Q: What does r2SCAN meta-GGA give for glide on (111) with slip vector 1/6[-1-12] in hafnium nitride (Fm-3m, No. 225)?
A: The length of the slip vector, b is 1.848 Å.

Q: What does PBEsol + dilute-defect thermodynamics with r2SCAN vibrations give for Au vacancy in AuAl (P21/m) (site of multiplicity 2 and symmetry m, lowest such form found, cell with β = 92°) (remark: the same calculation in r2SCAN missed its lab check on diffusion in compounds)?
A: The log10 of the equilibrium defect concentration per lattice site at 400 °C in the stoichiometric crystal is -7.0, the log10 of the equilibrium defect site fraction (per lattice site) at 400 °C, 0.2 at.% Al excess is -4.9 and the log10 of the equilibrium defect site fraction (per lattice site) at 400 °C, 0.2 at.% Au excess is -9.1.

Q: What does r2SCAN + Boltzmann transport with a constant mean free path give for the calcium palladium silicide CaPdSi (P2_1/c, No. 14) (r2SCAN structure, axes b < a < c) (remark: not checked against measurements)?
A: The transverse orbital magnetoresistance Δρ/ρ at Bλ = 100 T nm (averaged over three axes) is 1.9 %, the transverse orbital magnetoresistance Δρ/ρ at Bλ = 1000 T nm (averaged over three axes) is 50 %, the longitudinal orbital MR ratio [ρ(B) − ρ(0)]/ρ(0) at Bℓ = 100 T nm, three-axis mean is 0.91 % and the longitudinal orbital MR ratio [ρ(B) − ρ(0)]/ρ(0) at Bℓ = 1000 T nm, three-axis mean is 20 %.

Q: What does HISS give for an O-vacancy defect near the Hf0.5Zr0.5O2(100) (orthorhombic)/SiO2 (amorphous) interface (4.5 Å into the orthorhombic Hf0.5Zr0.5O2 from interface 1, at a site bonded to 2 Hf + 1 Zr, Fermi level at the VBM of orthorhombic Hf0.5Zr0.5O2, against O2 molecules) (remark: one site in one model; not checked against measurements)?
A: The E_f (q = +2) is -2.66 eV, the E_f (q = +1) is 2.01 eV and the E_f (q = 0) is 6.87 eV.

Q: What does r2SCAN meta-GGA give for an O atom (bonded to 2 In and 2 Zn; 2.48 Å from the defect) at interstitial H (charge -1; as a hydroxyl; nearest metals Zn at 2.4 Å, Zn at 2.5 Å, In at 2.5 Å, In at 2.6 Å and In at 2.7 Å) in amorphous indium-zinc oxide (1:1 In:Zn) (remark: not checked against measurements; a learned potential made the glass; it may ionize in a larger cell; metals trap two of the electrons, and in HSE06 such forms are almost never as stable as charge +1; includes a lasting rearrangement of the glass; without the cell's charged background, about 0.2 eV higher per unit of positive charge; with the core hole its sign may differ)?
A: The initial-state oxygen 1s core-electron binding energy minus its mean value in the film without defects is -0.40 eV and the initial-state O 1s core-level binding energy shift relative to the same atom in the defect-free structure is -0.34 eV.

Task: estimate the HSE06-D3(BJ)//r2SCAN+rVV10 result for a full inhibitor layer of pyridine (bound by pyridine + H* → C5H6N*) on native oxide of tungsten, modeled as amorphous WO3 with 4.1 OH per nm² (1.46 nm² cell, 1.4 molecules per nm²) (remark: r2SCAN+rVV10 missed its lab check on layers' densities and losses; one more molecule would fit; one patch of a glass that a learned potential made; this layer may not form).
Answer: average reaction energy per molecule -1.20 eV and reaction energy for re-adsorption of the most weakly bound molecule -0.88 eV

Q: What does rev-vdW-DF2 give for the band of the N-H stretch of weakly hydrogen-bonded NH2 bonded to Al and N (one mode per cell) at the reacting site after the step N2H4(g) → N2H3* + H* (at two bonded surface atoms (bare Al and bare N)) on clean AlN(10-10) (1.2 nm² cell) (remark: the product may have lower forms)?
A: The harm. freq. is 3087 1/cm.

Task: estimate the r2SCAN+rVV10 result for the etch step (*O)3SiF + FNO(g) → (*O)2SiF2 + *ONO (FNO breaking the Si-O back bond) on SiO2(101) (α-cristobalite, 4.9 F/nm²) (1.63 nm² cell) (remark: this method missed its lab check on barriers; a lower path may exist).
Answer: activation energy from the adsorbed state 0.60 eV, transition-state energy relative to the separated reactants 0.28 eV, Ea (reverse) 0.07 eV and overall reaction barrier, taken as the greatest climb from any state to one after it 0.60 eV

Q: What does transition-state theory on ωB97M-V//r2SCAN+rVV10 give for the reaction O-H* + Hf(NMe2)4 → O-Hf(NMe2)3* + HNMe2 (Hf(NMe2)4 = tetrakis(dimethylamido)hafnium) at a full inhibitor layer of (dimethylamino)trimethylsilane (bound by SiMe3(NMe2) + H* → SiC3H9* + C2H7N; 2.0 per nm²) on β-phase Si3N4(0001) covered by 6.0 OH and 6.0 NH per nm² (1.50 nm² cell, gas at 10 Pa) (remark: not checked against measurements; from a constrained structure, not a true saddle; the slab has a lower form; with estimated vibrations)?
A: The log10 of the net turnover frequency in s⁻¹ at 150 °C, neglecting competing reactions is -8.4, the log10 of the net turnover frequency in s⁻¹ at 250 °C, neglecting competing reactions is -7.3 and the log10 of the net turnover frequency in s⁻¹ at 350 °C, neglecting competing reactions is -6.6.

Task: estimate the r2SCAN meta-GGA result for Al at the Σ13 (510)[001] symmetric tilt grain boundary in bcc Mo (1.32 solute atoms per nm²) (remark: this method missed its lab check).
Answer: ΔE_seg of the lowest-energy segregation site vs. the most stable bulk Mo site (negative = favourable) -0.31 eV

Q: What does HSE06 on r2SCAN geometries give for a Zn atom (bonded to 5 O; to 4 O without the defect; 3.58 Å from the defect) at an O vacancy holding one H (charge +1; as H on metal; the missing O was bonded to 2 In and 1 Ga; nearest metals Ga at 1.6 Å, In at 2.1 Å, In at 2.9 Å, In at 3.1 Å and Ga at 3.2 Å) in amorphous In-Ga-Zn oxide (In:Ga:Zn = 4:2:3) (remark: such values missed their lab check; a learned potential made the glass)?
A: The electric quadrupole interaction constant C_Q(⁶⁷Zn) is -17.5 MHz.

Task: estimate the B2GP-PLYP-D3(BJ)//ωB97X-D3(BJ) result for the gas-phase DEA reaction TeOF + e⁻ → TeO + F⁻ (remark: not checked against measurements).
Answer: 0 K thermochemical limit for the reaction 0.21 eV

Q: What does r2SCAN+rVV10 give for the polar Pca2₁ phase of ZrO2 with 9.38 cat.% Al and 9.38 cat.% V (stress-free, one quasi-random Zr26Al3V3O64 cell) (remark: the polar phase is strongly distorted)?
A: The Q_Bader(Al), mean is 2.59 e, the Q_Bader(Zr), mean is 2.68 e, the Q_Bader(V), mean is 2.36 e and the Q_Bader(O), mean is -1.32 e.

Task: estimate the HISS result for silicon-site sulfur in 4H-silicon carbide (on the quasi-cubic site of Si, net spin 0 μB at charge 0 and 1 μB at charge -1, in a metastable form at charge 0) (remark: such values missed their lab check).
Answer: vertical absorption energy for exciting an electron from the defect at charge -1 to the conduction band 0.96 eV and vertical transition energy for radiative hole capture, initial charge state -1 2.72 eV

Q: What does ωB97M-V/SMD//B3LYP-D4 give for aqueous-phase rupture of the Si–O linkage by H2O, facilitated by H3PO4, in zirconium silicate modeled as the cluster Si(OH)3-OZr(OH)3 (3 further explicit waters, etchant at 1 mol/L, associative path) (remark: this method missed its lab check; the metal has fewer neighbors than in many solids, so may react far more easily than its film; the metal may hold too few waters; forms with a further bridge, which can be much lower, were left out)?
A: The gas-phase electronic energy component of the Gibbs free energy of activation at 25 °C is 95.7 kJ/mol, the continuum solvation component of the Gibbs free energy barrier at 25 °C is -17.4 kJ/mol, the zero-point component ΔE_ZPE of the Gibbs activation energy at 25 °C is 2.5 kJ/mol, the thermal enthalpy contribution to ΔG‡ at 25 °C is -4.3 kJ/mol and the -TΔS term in the Gibbs free energy barrier at 25 °C is 9.2 kJ/mol.

Task: estimate the LAK result for the Lu-Au-Al compound LuAu3Al7 (R-3c, No. 167) (r2SCAN structure).
Answer: G/A (ballistic) across (0001) 0.187 ×10¹⁵ S/m², G/A (ballistic) across (10-10) 0.312 ×10¹⁵ S/m², G/A (ballistic) across (11-20) 0.305 ×10¹⁵ S/m² and G/A (ballistic) across (10-11) 0.296 ×10¹⁵ S/m²

Task: estimate the r2SCAN+rVV10 result for a surface Al atom (bonded to 3 O, and to O of the adsorbate; 0.6 Å below the adsorbate-free surface's top heavy atom) beside reacted H2O (split into OH (on Al) and H (on O)) on bare a-Al2O3 (coverage 0.90 per nm²) (remark: one small patch, and a learned potential made the glass; other products may be lower).
Answer: smallest bonded Al–O distance 1.68 Å, maximum bond distance r_max(Al–O) 1.89 Å and surface–adsorbate Al–O bond length 1.73 Å

Q: What does r2SCAN+rVV10//rev-vdW-DF2 give for cyclo[CH2CH2CH2CH2CH2] adsorbate on the Si-terminated (112) facet of tetragonal MoSi2 (remark: the same calculation in rev-vdW-DF2 missed its lab check)?
A: The adsorption energy E_ads (negative = bound) is -0.44 eV and the formation energy ΔEf with respect to gaseous CH4 and H2 is 3.49 eV.

Q: What does DFT-LDA give for GaN (wurtzite), Y content 33.3% of cation sites ((0001) film at -1% biaxial strain, one quasi-random Ga32Y16N48 cell) (remark: not checked against measurements)?
A: The static relative permittivity εr normal to c at constant strain is 11.75 and the ε∥(0) for E ∥ c at fixed strain is 14.54.

Task: estimate the ωB97M-V//r2SCAN+rVV10 result for the reaction O-H* + Ta(NMe2)5 → O-Ta(NMe2)4* + HNMe2 (first ligand exchange) on a-HfO2 with 6.7 OH/nm² (1.19 nm² cell) (remark: r2SCAN+rVV10 missed its lab check on barriers; a barrierless path may exist; a more strongly bound state lies off this path; one patch of a glass that a learned potential made).
Answer: activation energy from the adsorbed state 0.19 eV

Task: estimate the ωB97M-V/SMD//B3LYP-D4 result for the reaction of Si(NH2)2F-NHSiH3 (SiN cluster model) with liquid water to break the Si-N bond (6 further explicit waters, in pure water, associative path) (remark: this method missed its lab check; ωB97M-V's Si-N barriers are far below those from measured etch rates).
Answer: effective activation Gibbs energy at 25 °C (maximum rise above the lowest preceding minimum, reactants included) 59.8 kJ/mol and log10 k (Eyring, per bond, k in s⁻¹, 25 °C, pure water) 2.3

Task: estimate the CCSD(T)//ωB97X-D3(BJ) result for the gas-phase ion-pair formation e⁻ + Ga(EtCp) → Ga⁺ + EtCp⁻ + e⁻ (remark: not checked against measurements).
Answer: 0 K thermochemical limit for the reaction 7.85 eV

Q: What does r2SCAN meta-GGA give for the polar Pca2₁ phase of ZrO2 with 6.25 cat.% La and 3.12 cat.% W (stress-free, one quasi-random Zr29La2WO64 cell, single domain, axis 1 the long one and 3 along the polarization as counted from fluorite) (remark: not checked against measurements)?
A: The stiffness coefficient C44 is 77 GPa, the stiffness coefficient C55 is 64 GPa and the stiffness coefficient C66 is 96 GPa.

Q: What does r2SCAN + a Boltzmann size-effect model give for the Mo-Ni compound MoNi3 (Pmmn, No. 59) ((110) top surface, current along [001], single crystal with fully diffuse surfaces, with the a axis shorter than b) (remark: not checked against measurements; its bulk resistivity comes from a calculation that missed its lab check)?
A: The 295 K resistivity of a square nanowire, 5 nm × 5 nm cross-section is 144 μΩ cm, the 295 K resistivity of a square nanowire, 10 nm × 10 nm cross-section is 98.9 μΩ cm and the 295 K resistivity of a square nanowire, 20 nm × 20 nm cross-section is 76.9 μΩ cm.

Task: estimate the DFT (PBEsol) result for wz-AlN:Zn,Zr with 8.33% Zn and 8.33% Zr as percentages of all cation sites ((0001) film at -2% biaxial strain, one quasi-random Al40Zn4Zr4N48 cell, single domain) (remark: not checked against measurements).
Answer: stiffness coefficient C11 361 GPa, stiffness coefficient C12 163 GPa, stiffness coefficient C13 120 GPa, stiffness coefficient C33 347 GPa and stiffness coefficient C44 85 GPa

Task: estimate the ωB97M-V/SMD//B3LYP-D4 with 12 explicit outer waters plus a DLPNO-CCSD(T) correction found without them result for the displacement of 2 H2O from aqueous [Sc(H2O)7]³⁺ by one C2H4NO2⁻ anion to form [Sc(C2H5NO2)(OH)(H2O)4]²⁺ (ligand, in any protonation state: glycinate) (remark: the same calculation in ωB97M-V/SMD missed its lab check; the method's mean absolute error on like measurements is 2.3 log units).
Answer: log10 of the complex formation constant at 25 °C 8.8

Q: What does r2SCAN+rVV10 give for the ligand transfer F* + Al(C2H5)3 → C2H5* + AlF(C2H5)2, which hands C2H5 to a top Zn atom (originally bonded to 4 F and 1 O) on fluorinated w-ZnO(10-10) (11.9 F/nm²) (1.34 nm² cell) (remark: a structure isn't fully relaxed; its electronic state is in doubt; the surface is metastable, as it has a lower form)?
A: The zero-point energy correction to the activation barrier, relative to the adsorbed state is 0.03 eV and the change in zero-point energy on adsorption, before reaction is -0.02 eV.

Q: What does HSE06 on r2SCAN geometries give for an O atom (bonded to 1 In and 3 Zn; 3.84 Å from the defect) at interstitial H (charge -1; as a hydroxyl; nearest metals Zn at 2.2 Å, Zn at 2.4 Å, Zn at 2.4 Å, Zn at 2.4 Å and Zn at 2.4 Å) in amorphous indium-zinc oxide (1:3 In:Zn) (remark: such values missed their lab check; a learned potential made the glass; it may ionize in a larger cell; metals trap two of the electrons, and in HSE06 such forms are almost never as stable as charge +1)?
A: The NQCC C_Q for ¹⁷O is -2.04 MHz.

Task: estimate the DD-RSH-CAM result for oxygen-site carbon in ferroelectric orthorhombic zirconium dioxide (on the 4a site with 3 Zr + 1 O neighbours at a mean 2.23 Å).
Answer: charge-state transition level (0/2-) referenced to the VBM 3.86 eV and charge-state transition level (0/2-) under the CBM 2.60 eV

Task: estimate the scalar-relativistic PBE0 result for an isolated pair of neutral Be and Ca atoms (lowest electronic state found, classical scattering by the repulsive part of the potential, by centre-of-mass energy) (remark: not checked against measurements).
Answer: cross section for momentum transfer at an energy of 100 eV 1.94 Å², cross section for momentum transfer at an energy of 300 eV 0.924 Å², cross section for momentum transfer at an energy of 1000 eV 0.354 Å² and cross section for momentum transfer at an energy of 3000 eV 0.128 Å²

Task: estimate the r2SCAN+rVV10//rev-vdW-DF2 result for the elementary step CH2CH* + * → C2H2* + H* on NiSi2(111) with Si termination (remark: not checked against measurements).
Answer: ΔE_rxn (species adsorbed separately) 0.29 eV

Task: estimate the transition-state theory on optB88-vdW//r2SCAN+rVV10 result for the reaction [C2H2N3]* + Ru(tmm)(CO)3 → [C2H2N3]Ru(tmm)(CO)2* + CO (Ru(tmm)(CO)3 = tricarbonyl(trimethylenemethane)ruthenium) at a full inhibitor layer of 1,2,4-triazole (bound by triazole → C2H2N3* + ½ H2; 5.6 per nm²), less one molecule per cell, on bare TiN(100) (1.78 nm² cell, gas at 10 Pa) (remark: not checked against measurements; its electronic state is in doubt; with estimated vibrations).
Answer: log10 of the net turnover frequency in s⁻¹ at 150 °C, neglecting competing reactions -8.5, log10 of the net turnover frequency in s⁻¹ at 250 °C, neglecting competing reactions -7.4 and log10 of the net turnover frequency in s⁻¹ at 350 °C, neglecting competing reactions -6.5